1. TiSnSe4 (P-3m1, #164), neutral V_Se center (next to 3 Ti), 24 atoms/cell: rSCAN density of electronic states g(E) within roughly 0.4 eV on either side of the Fermi level 0.348 states/eV per atom
2. Fe4Co6MnNi5 (Fmmm, #69): LDA (remark: doubtful) density of electronic states g(E) within roughly 0.4 eV on either side of the Fermi level 1.163 states/eV per atom, spin polarization near the Fermi level -9.37 %, largest atomic spin magnetic moment 2.312 Bohr magnetons
3. Si6GeCSn4 (Pm, #6), Al_Si center (site 2 of 6), Al doping level: 8.33%: AM05 (remark: doubtful) density of electronic states g(E) within roughly 0.4 eV on either side of the Fermi level 0.175 states/eV per atom
4. potassium nickel selenide KNi₂Se₂ (No. 139), Rb incorporated on the K sublattice, 1 of 5 replaced: GGA-PBE density of electronic states g(E) within roughly 0.4 eV on either side of the Fermi level 1.057 states/eV per atom
5. Mo2CrWB16 (P-1, #2): GGA-PBE density of electronic states g(E) within roughly 0.4 eV on either side of the Fermi level 0.113 states/eV per atom
6. ZrSSe (P6_3mc, #186), neutral Zr_i center, 24 atoms/cell: PBE+D3(BJ) (remark: doubtful) density of electronic states g(E) within roughly 0.4 eV on either side of the Fermi level 0.487 states/eV per atom
7. HfTi4N5 (R-3m): GGA-PBEsol density of electronic states g(E) within roughly 0.4 eV on either side of the Fermi level 0.393 states/eV per atom
8. Ir: r²SCAN density of electronic states g(E) within roughly 0.4 eV on either side of the Fermi level 0.830 states/eV per atom